Computed values

CuCsBr2I in I4/mmm
functional: DFT-r2SCAN
remark: doubtful: the gap is so narrow that the bands may be inverted
electron band mass: 0.35 m₀

Kr in Fm-3m
functional: LDA+SOC
electron band mass: 0.51 m₀
observed: Kr (solid, Fm-3m): electron mass = 0.5 m_e (from Wannier series of methyl iodide impurity, impurity absorption spectra)

TaNa2CsSe3O in Cm, at 1 GPa
functional: DFT-r2SCAN
remark: doubtful
electron band mass: 2.02 m₀

SbPbF7 in P-1, at 1 GPa
functional: r2SCAN+rVV10
electron band mass: 1.08 m₀

AuKTeSe2 in C2/c
functional: DFT-PBEsol
electron band mass: 0.30 m₀

RbY2TlSe4 in P-6m2, -1% biaxial strain in the (11-20) plane
functional: SG4
remark: doubtful
electron band mass: 0.62 m₀

InAl3P2SbAs in Cm, +2% biaxial strain in the (100) plane
functional: r2SCAN+D3(BJ)
electron band mass: 0.16 m₀

MgGa2SSe3 in P1
functional: TASK
electron band mass: 0.35 m₀